DFT results

| crystal | symmetry | system | functional | average DOS within approximately ±0.4 eV of the Fermi level [states/eV per atom] |
|---|---|---|---|---|
| Zr₈Cu₂AsP | P4/m, No. 83 | 20 GPa | r²SCAN | 0.717 |
| U₄B₃C₅ | Pmm2, No. 25 | - | r2SCAN+SOC | 1.273 |